Relaxed structures from a DFT study of these cases:
- the Ni-C pair (Ni on Cu's site and interstitial C) in Cu (Fm-3m); 108-site supercell
- Ni on Cu's site in Cu (Fm-3m); 108-site supercell
- interstitial C in Cu (Fm-3m); 108-site supercell

They can include metastable forms, forms that only their symmetry keeps from distorting, and reference structures, such as a clean host or a free molecule. Many lattices were held, and may come from another functional. Learned potentials proposed many of the starting structures, and made any amorphous part.

A supercell with Ni in place of Cu and interstitial C (1 C, 107 Cu and 1 Ni atoms), relaxed in r2SCAN:
109
Lattice="0 0 10.7158 10.7158 0 0 0 10.7158 0" pbc="T T T"
C 7.144 0 1.695
Cu 1.786 0 1.784
Cu 5.232 0 1.787
Cu 9.056 0 1.787
Cu 0.027 1.809 1.786
Cu 3.545 1.809 1.786
Cu 7.144 1.912 1.787
Cu 1.786 3.584 1.785
Cu 5.335 3.598 1.786
Cu 8.953 3.598 1.786
Cu 0.012 5.358 1.785
Cu 3.56 5.358 1.785
Cu 7.144 5.358 1.784
Cu 1.786 7.132 1.785
Cu 5.335 7.117 1.786
Cu 8.953 7.117 1.786
Cu 7.144 8.804 1.787
Cu 0.027 8.907 1.786
Cu 3.545 8.907 1.786
Cu 0.024 0 3.591
Cu 3.548 0 3.591
Cu 7.144 0 3.637
Cu 1.786 1.798 3.587
Cu 5.335 1.809 3.59
Cu 8.953 1.809 3.59
Cu 0.008 3.58 3.579
Cu 3.564 3.58 3.579
Cu 7.144 3.596 3.591
Cu 1.786 5.358 3.58
Cu 5.346 5.358 3.587
Cu 8.942 5.358 3.587
Cu 0.008 7.135 3.579
Cu 3.564 7.135 3.579
Cu 7.144 7.12 3.591
Cu 1.786 8.918 3.587
Cu 5.335 8.907 3.59
Cu 8.953 8.907 3.59
Cu 1.786 0 5.369
Cu 5.346 0 5.37
Cu 8.942 0 5.37
Cu 0.004 1.79 5.367
Cu 3.568 1.79 5.367
Cu 7.144 1.798 5.37
Cu 1.786 3.577 5.364
Cu 5.354 3.576 5.367
Cu 8.934 3.576 5.367
Cu 0.005 5.358 5.364
Cu 3.567 5.358 5.364
Cu 7.144 5.358 5.369
Cu 1.786 7.139 5.364
Cu 5.354 7.14 5.367
Cu 8.934 7.14 5.367
Cu 0.004 8.926 5.367
Cu 3.568 8.926 5.367
Cu 7.144 8.918 5.37
Cu 0.005 0 7.144
Cu 3.567 0 7.144
Cu 7.144 0 7.149
Cu 1.786 1.793 7.142
Cu 5.351 1.793 7.146
Cu 8.937 1.793 7.146
Cu 0.005 3.576 7.143
Cu 3.567 3.576 7.143
Cu 7.144 3.577 7.144
Cu 1.786 5.358 7.142
Cu 5.351 5.358 7.142
Cu 8.937 5.358 7.142
Cu 0.005 7.139 7.143
Cu 3.567 7.139 7.143
Cu 7.144 7.139 7.144
Cu 1.786 8.923 7.142
Cu 5.351 8.923 7.146
Cu 8.937 8.923 7.146
Cu 1.786 0 8.915
Cu 5.344 0 8.919
Cu 8.943 0 8.919
Cu 0.009 1.791 8.92
Cu 3.563 1.791 8.92
Cu 7.144 1.799 8.919
Cu 1.786 3.578 8.921
Cu 5.353 3.581 8.92
Cu 8.935 3.581 8.92
Cu 0.006 5.358 8.921
Cu 3.566 5.358 8.921
Cu 7.144 5.358 8.915
Cu 1.786 7.138 8.921
Cu 5.353 7.135 8.92
Cu 8.935 7.135 8.92
Cu 0.009 8.925 8.92
Cu 3.563 8.925 8.92
Cu 7.144 8.916 8.919
Ni 7.144 0 10.627
Cu 0.025 0 10.694
Cu 3.547 0 10.694
Cu 1.786 1.798 10.702
Cu 5.338 1.806 10.693
Cu 8.949 1.806 10.693
Cu 0.006 3.578 10.707
Cu 3.565 3.578 10.707
Cu 7.144 3.596 10.694
Cu 1.786 5.358 10.704
Cu 5.345 5.358 10.702
Cu 8.942 5.358 10.702
Cu 0.006 7.137 10.707
Cu 3.565 7.137 10.707
Cu 7.144 7.119 10.694
Cu 1.786 8.917 10.702
Cu 5.338 8.91 10.693
Cu 8.949 8.91 10.693

A supercell with Ni in place of Cu and interstitial C (1 C, 107 Cu and 1 Ni atoms), relaxed in r2SCAN:
109
Lattice="0 0 10.7158 10.7158 0 0 0 10.7158 0" pbc="T T T"
Cu 1.811 0.022 1.785
Cu 5.341 0.021 1.778
Cu 8.923 0.12 1.779
Cu 0.021 1.81 1.785
Cu 3.573 1.796 1.784
Cu 7.123 1.803 1.778
Cu 1.797 3.572 1.786
Cu 5.347 3.571 1.784
Cu 8.929 3.571 1.785
Cu 0.02 5.334 1.786
Cu 3.572 5.347 1.786
Cu 7.122 5.333 1.785
Cu 8.928 7.024 1.785
Cu 1.81 7.124 1.786
Cu 5.334 7.123 1.785
Cu 0.12 8.931 1.785
Cu 3.573 8.931 1.785
Cu 7.024 8.937 1.779
C 8.929 8.931 1.785
Cu 0.02 0.023 3.592
Cu 3.575 0.013 3.582
Cu 7.121 0.023 3.595
Cu 1.794 1.794 3.577
Cu 5.35 1.794 3.577
Cu 8.929 1.81 3.593
Cu 0.012 3.571 3.584
Cu 3.572 3.572 3.579
Cu 7.131 3.569 3.582
Cu 1.795 5.349 3.577
Cu 5.349 5.349 3.577
Cu 8.93 5.334 3.592
Cu 0.023 7.121 3.595
Cu 3.573 7.132 3.584
Cu 7.121 7.124 3.592
Cu 1.81 8.93 3.592
Cu 5.334 8.931 3.593
Cu 8.928 8.931 3.692
Cu 1.793 0.006 5.365
Cu 5.35 0.007 5.367
Cu 8.929 0.022 5.383
Cu 0.005 1.794 5.366
Cu 3.572 1.793 5.364
Cu 7.137 1.794 5.367
Cu 1.792 3.572 5.364
Cu 5.351 3.572 5.364
Cu 8.929 3.572 5.369
Cu 0.005 5.349 5.367
Cu 3.572 5.352 5.364
Cu 7.138 5.351 5.365
Cu 1.795 7.138 5.367
Cu 5.349 7.139 5.366
Cu 8.93 7.124 5.382
Cu 0.02 8.93 5.382
Cu 3.572 8.93 5.369
Cu 7.122 8.93 5.383
Cu 0.01 0.013 7.147
Cu 3.573 0.009 7.145
Cu 7.131 0.013 7.146
Cu 1.792 1.793 7.144
Cu 5.351 1.793 7.144
Cu 8.928 1.796 7.145
Cu 0.007 3.572 7.144
Cu 3.571 3.573 7.143
Cu 7.135 3.57 7.145
Cu 8.929 5.347 7.144
Cu 1.792 5.352 7.144
Cu 5.351 5.351 7.144
Cu 0.012 7.132 7.144
Cu 3.572 7.136 7.144
Cu 7.131 7.134 7.147
Cu 1.797 8.93 7.144
Cu 5.347 8.932 7.145
Cu 8.929 8.931 7.145
Cu 1.795 0.007 8.922
Cu 5.357 0.007 8.929
Cu 8.922 0.021 8.913
Cu 0.005 1.794 8.922
Cu 3.572 1.793 8.923
Cu 7.137 1.786 8.929
Cu 1.792 3.572 8.923
Cu 5.351 3.572 8.923
Cu 8.928 3.571 8.919
Cu 0.005 5.349 8.921
Cu 7.137 5.349 8.922
Cu 3.572 5.351 8.923
Cu 1.794 7.139 8.921
Cu 5.35 7.138 8.922
Cu 8.929 7.123 8.906
Cu 0.021 8.931 8.906
Cu 3.573 8.932 8.919
Cu 7.123 8.938 8.913
Cu 8.923 8.937 10.595
Cu 0.023 0.023 10.693
Cu 3.574 0.013 10.703
Ni 7.121 0.023 10.693
Cu 1.795 1.794 10.709
Cu 5.357 1.786 10.709
Cu 8.922 1.803 10.695
Cu 0.01 3.569 10.703
Cu 3.573 3.57 10.707
Cu 7.131 3.57 10.703
Cu 5.35 5.349 10.709
Cu 8.929 5.333 10.694
Cu 1.793 5.351 10.71
Cu 0.02 7.124 10.693
Cu 3.575 7.134 10.703
Cu 7.121 7.121 10.693
Cu 1.811 8.93 10.694
Cu 5.341 8.938 10.695

A supercell with Ni in place of Cu and interstitial C (1 C, 107 Cu and 1 Ni atoms), relaxed in r2SCAN:
109
Lattice="0 0 10.7158 10.7158 0 0 0 10.7158 0" pbc="T T T"
Ni 7.174 0 0.018
Cu 10.693 0 0.021
Cu 1.765 1.807 0.023
Cu 5.388 1.802 0.022
Cu 8.923 1.79 0.012
Cu 3.574 3.595 0.022
Cu 7.153 3.58 0.006
Cu 10.705 3.578 0.006
Cu 1.773 5.358 0.014
Cu 5.372 5.358 0.014
Cu 8.931 5.358 0.009
Cu 3.574 7.121 0.022
Cu 7.153 7.136 0.006
Cu 10.705 7.138 0.006
Cu 1.765 8.909 0.023
Cu 5.388 8.913 0.022
Cu 8.923 8.926 0.012
Cu 3.573 0 0.119
Cu 1.766 0 1.811
Cu 5.389 0 1.799
Cu 8.926 0 1.791
Cu 3.573 1.806 1.81
Cu 7.155 1.784 1.786
Cu 10.707 1.791 1.794
Cu 1.78 3.58 1.795
Cu 5.366 3.58 1.793
Cu 8.93 3.577 1.792
Cu 3.573 5.358 1.797
Cu 7.152 5.358 1.793
Cu 10.708 5.358 1.794
Cu 1.78 7.136 1.795
Cu 5.366 7.136 1.793
Cu 8.93 7.139 1.792
Cu 3.573 8.909 1.81
Cu 7.155 8.932 1.786
Cu 10.707 8.925 1.794
Cu 3.576 0 3.568
Cu 7.156 0 3.569
Cu 10.703 0 3.572
Cu 1.773 1.799 3.572
Cu 5.373 1.797 3.568
Cu 8.929 1.793 3.572
Cu 3.573 3.582 3.572
Cu 7.151 3.576 3.57
Cu 10.709 3.578 3.573
Cu 1.778 5.358 3.572
Cu 5.367 5.358 3.572
Cu 8.93 5.358 3.572
Cu 3.573 7.133 3.572
Cu 7.151 7.14 3.57
Cu 10.709 7.138 3.573
Cu 1.773 8.917 3.572
Cu 5.373 8.918 3.568
Cu 8.929 8.923 3.572
Cu 1.766 0 5.332
Cu 5.381 0 5.331
Cu 8.928 0 5.348
Cu 3.573 1.807 5.331
Cu 1.78 3.58 5.35
Cu 5.365 3.579 5.35
Cu 3.573 5.358 5.347
Cu 1.78 7.136 5.35
Cu 5.365 7.137 5.35
Cu 3.573 8.909 5.331
Cu 7.152 1.791 5.35
Cu 10.706 1.792 5.35
Cu 8.929 3.578 5.352
Cu 7.151 5.358 5.352
Cu 10.709 5.358 5.352
Cu 8.929 7.138 5.352
Cu 7.152 8.925 5.35
Cu 10.706 8.924 5.35
Cu 3.577 0 7.021
Cu 7.166 0 7.127
Cu 10.688 0 7.123
Cu 1.764 1.808 7.121
Cu 5.38 1.806 7.124
Cu 8.928 1.798 7.133
Cu 3.573 3.596 7.123
Cu 7.151 3.578 7.141
Cu 10.707 3.58 7.138
Cu 1.774 5.358 7.131
Cu 5.371 5.358 7.131
Cu 8.929 5.358 7.136
Cu 3.573 7.12 7.123
Cu 7.151 7.138 7.141
Cu 10.707 7.136 7.138
Cu 1.764 8.908 7.121
Cu 5.38 8.91 7.124
Cu 8.928 8.918 7.133
Cu 1.664 0 8.926
C 3.571 0 8.926
Cu 8.926 0 8.937
Cu 7.168 1.8 8.938
Cu 10.691 1.806 8.931
Cu 3.569 1.907 8.931
Cu 1.763 3.598 8.93
Cu 5.379 3.595 8.931
Cu 8.929 3.581 8.931
Cu 3.573 5.358 8.931
Cu 7.155 5.358 8.93
Cu 10.703 5.358 8.93
Cu 1.763 7.118 8.93
Cu 5.379 7.12 8.931
Cu 8.929 7.135 8.931
Cu 3.569 8.809 8.931
Cu 7.168 8.916 8.938
Cu 10.691 8.91 8.931
Cu 5.479 0 8.952
